Calculated properties

Q: What does harmonic transition-state theory on rev-vdW-DF2 give for the reaction Al(C2H5)3* → Al(C2H5)2* + C2H5* on Al-terminated θ-CuAl2(001) precovered with 1.1 dmap per nm² (1.83 nm² cell, dmap: 1-dimethylamino-2-propoxide) (remark: this method missed its lab check on clean surfaces' barriers; it may split as it lands; the saddle has no imaginary mode on a rigid slab; the saddle is mainly another motion than the bond's breaking; may be too fast, as any rise to the separated fragments isn't counted)?
A: The log10(kf/s⁻¹) at 200 °C is 9.5, the log10(kf/s⁻¹) at 300 °C is 9.9 and the log10(kf/s⁻¹) at 400 °C is 10.2.